At the r²SCAN+rVV10 level, the reaction O-In(acac)2* + H2O → O-In(OH)(acac)* + Hacac (co-reactant's ligand exchange; following O-H* + In(acac)3 → O-In(acac)2* + Hacac; the grafted In is bonded to one O and one OH of the surface) on α-cristobalite SiO2(101) with 4.9 single silanols per nm² (1.63 nm² cell) shows a length of the newly formed In–O bond in the product of 2.02 Å and a length of the newly formed H–O bond in the product of 0.97 Å.

According to r²SCAN+rVV10, the reaction O-InMe(dmp)* + H2O → O-In(OH)(dmp)* + CH4 (co-reactant's ligand exchange; following O-H* + InMe2(dmp) → O-InMe(dmp)* + CH4; the grafted In is bonded to one O and one OH of the surface; dmp = 3-dimethylaminopropyl) on hydroxylated bixbyite In2O3(111) with 3.4 bridging OH/nm² (lateral cell area of 1.78 nm²) has an In-O bond length of the newly formed bond in the product of 2.06 Å and a H-O bond length of the newly formed bond in the product of 0.96 Å.